Computed values

Formula; System; Functional; Remark; Result
thermal ALD process for NiSi2 with Ni(CO)4 as the first precursor and Si3H8 as the second reactant on Si-terminated NiSi2(111); doses: 10 Pa for 2 s then 100 Pa for 10 s, with 5 s purges; a mean-field microkinetic model on optB88-vdW//rev-vdW-DF2 (worse than guessing on published processes); "this model missed its lab check; growth from the precursor alone may be false; the model has no sink for the precursor's carbon, so any that stays limits growth; self-limited growth"; "net Ni growth per cycle (200 °C) 1.6 atoms/nm²; net Si growth per cycle (200 °C) 3.3 atoms/nm²"
ABC-type thermal ALD of NiSi on NiSi(111) with mixed Ni/Si termination (A = Ni(tmeda)Cl2, B = SiHCl3, C = H2); doses: 10 Pa for 2 s then 100 Pa for 10 s then 100 Pa for 10 s, with 5 s purges, tmeda: tetramethylethylenediamine; a mean-field microkinetic model on rev-vdW-DF2 (worse than guessing on published processes); "this model missed its lab check; growth from the precursor alone may be false; the model has no sink for the precursor's carbon, so any that stays limits growth; some by-products' volatility is assumed; self-limited growth, off the film's composition; the amount may depend on the film's assumed reach"; "net Ni growth per cycle (300 °C) 4.0 atoms/nm²; net Si growth per cycle (300 °C) 2.0 atoms/nm²; net Ni growth per cycle (400 °C) 4.7 atoms/nm²; net Si growth per cycle (400 °C) 2.3 atoms/nm²"